DFT results

RPBE predicts that Ta_5/TiN(111)-Ti (clean surface, Ti-terminated) (unreacted adsorbed state) (remark: the same calculation in r2SCAN+rVV10 missed its lab check; the slab's magnetism may be an artefact) has an energy of the heaped or upright form less the flat-lying form of 0.86 eV. PBE0-D3(BJ) on r2SCAN+rVV10 geometries predicts that the reaction C=C + H2O → C(OH)-CH of one molecule with one C=C bond in hydrogenated amorphous carbon (a-C:H) with 36% H (modelled as C96H54) (at one 1.37 Å bond picked for a low product, with the attacked C bonded to 1 H and 2 C, and the double bond's other C to 3 C at angles of 108° and 127° to the bond) (remark: barely checked against measurements; the glass is a bond-switching model; probably about 0.2 eV too low, to judge by coupled cluster on molecules) has a TS energy (relative to the isolated molecule and bare glass) of 2.39 eV and an activation energy relative to the molecule's lowest-energy state next to the bond of 2.71 eV. HSE06 on r2SCAN geometries gives an O atom (bonded to 1 In and 2 Ga at 1.82 to 2.25 Å) in amorphous InGaZnO_x (In/Ga/Zn molar ratio 1/3/2) (defect-free, melt-quenched sample 1) (remark: such values missed their lab check; a learned potential made the glass) a nuclear quadrupole coupling constant C_Q of ¹⁷O of 5.09 MHz. r2SCAN+rVV10 predicts that a free-standing α-PbO2-type (Pbcn) TiO2(110) slab with 5 cation layers (indexing cell: 4.5 × 5.5 × 4.9 Å, adsorbates: none) (remark: not checked against measurements) has a surface excess stress parallel to the cell edge of length 4.88 Å (positive values indicate tension) of -4.86 N/m, a surface stress perpendicular to the 4.88 Å cell edge (tensile positive) of -2.29 N/m and an absolute shear surface stress along the 4.88 Å lattice vector of 0.00 N/m. HSE06 on r2SCAN geometries predicts that an O atom (bonded to 3 Ga; 3.10 Å from the defect) at interstitial H (charge +1; as a hydroxyl; nearest metals Ga at 2.4 Å, Ga at 2.5 Å, In at 2.7 Å, Ga at 2.8 Å and Ga at 3.0 Å) in non-crystalline In-Ga oxide of metal composition In:Ga = 1:5 (remark: such values missed their lab check; a learned potential made the glass) has a nuclear quadrupole coupling constant C_Q of ¹⁷O of 6.14 MHz. RPBE on rescaled r2SCAN geometries predicts that an isolated [100] nanowire with a diameter of 0.87 nm, made of Al (aluminum) in Fm-3m (15-atom repeat unit) (remark: this method missed its lab check on elements' work functions) has a work function Φ of 4.18 eV. r²SCAN predicts that a Zn atom (bonded to 4 O; 3.82 Å from the defect) at an O vacancy (charge 0; the missing O was bonded to 1 In, 1 Ga and 2 Zn; nearest metals Ga at 1.5 Å, Zn at 1.7 Å, In at 2.3 Å, Zn at 2.6 Å and Zn at 3.3 Å) in amorphous InGaZnO4 (remark: not checked against measurements; a learned potential made the glass; with the core hole its sign may differ) has an initial-state Zn 1s core-level binding energy shift relative to the Zn average in the defect-free film of 0.46 eV and a Zn 1s BE shift (initial state only, same atom, defective minus pristine) of -0.01 eV. r²SCAN predicts that Cu migration by the vacancy mechanism in Rh in Fm-3m (on Rh's site, paired with a vacancy of Rh) has a net atomic charge of Cu from Bader analysis, lowest-energy state of 0.23 e, a Cu magnetic moment in the lowest-energy configuration of 0.0 Bohr magnetons, a ground-state relaxation volume of -6.5 Å³ and a nearest copper-rhodium separation in the lowest-energy state of 2.67 Å. ωB97X-D3(BJ) gives gaseous RuH2(PF3)2⁺ (doublet, rearranged, cation of: dihydridobis(trifluorophosphine)ruthenium) a ZPE of 1.011 eV. DD-r2SCAN gives Ni on Hf's site in monoclinic HfO2 in P21/c (net spin 1 μB at charge +1 and 2 μB at charge 0) (remark: the same atoms are lower as another defect; the spin is unsure; such values missed their lab check) a Franck–Condon relaxation energy in charge state +1 after a vertical transition from charge state 0 of 0.88 eV, a Huang–Rhys factor on the q = +1 potential energy surface, starting from the q = 0 structure of 18, an effective phonon frequency ħΩ for charge state +1 in the +1/0 configuration coordinate diagram of 42 meV, a Franck–Condon relaxation energy in charge state 0 after a vertical transition from charge state +1 of 1.28 eV, a Huang–Rhys factor on the q = 0 potential energy surface, starting from the q = +1 structure of 29 and an effective phonon frequency ħΩ for charge state 0 in the +1/0 configuration coordinate diagram of 40 meV. RPBE ΔSCF on r2SCAN+rVV10 geometries predicts that an O atom (bonded to C, and to Si and Ti of the surface) of intact adsorbed acetone on bare C54-TiSi2(001) (coverage 0.64 per nm²) (remark: its lab check passed, but had no case like this; the thin slab distorts; the surface is metastable, as it has a lower form) has a binding energy of the O 1s photoemission line (zero at the Fermi level, calibrated using one measured line) of 531.71 eV. ωB97M-V//r2SCAN+rVV10 gives the reaction Sn* + WCl6(g) → [1 W in Sn's place, with 2 Cl adsorbed]* + SnCl4(g) at a top Sn atom (originally bonded to 5 O) on uncovered (110) surface of SnO2 in the rutile structure (1.29 nm² slab cell) (remark: not checked against measurements; sensitive to the slab's thickness) a conversion-step reaction energy (negative = exothermic) of -3.96 eV. r2SCAN-D4//ωB97X-D3(BJ) predicts that the gas-phase dissociative ionization e⁻ + GaMe(NH2) → GaMe + NH2⁺ + 2 e⁻ (remark: not checked against measurements) has an E_th (thermochemical, 0 K) of 13.26 eV. PBE0-D3(BJ)//ωB97X-D3(BJ) gives the DEA reaction of an isolated Bi(SiH3) molecule yielding Bi⁻ and neutral SiH3 (remark: not checked against measurements) an E_th (thermochemical, 0 K) of 0.93 eV. rev-vdW-DF2//r2SCAN+rVV10 gives the reaction Y* + 3 F* + 3 CH3OH(g) → Y vacancy + Y(OCH3)3(g) + 3 HF(g) at a top Y atom (originally bonded to 8 F) on YF3(010) facet (1.66 nm² slab cell) (remark: r2SCAN+rVV10 missed its lab check on which materials etch) a net reaction energy per atom removed of 7.29 eV. transition-state theory on optB88-vdW//r2SCAN+rVV10 gives the reaction AlMe2(OiPr) → AlMe(OiPr)* + Me* (AlMe2(OiPr) = isopropoxodimethylaluminium) at a full inhibitor layer of acetic acid (bound by AcOH → C2H3O2* + ½ H2; 7.4 per nm²), less one molecule per cell, on clean tungsten (110) surface (1.48 nm² supercell, gas pressure 10 Pa) (remark: not checked against measurements; from a constrained structure, not a true saddle; the inhibitors move aside, over an unknown barrier; with estimated vibrations) a log10 of the net rate per site in s⁻¹ at 150 °C, ignoring competing reactions of -19.3, a log10 of the net rate per site in s⁻¹ at 250 °C, ignoring competing reactions of -16.1 and a log10 of the net rate per site in s⁻¹ at 350 °C, ignoring competing reactions of -14.0.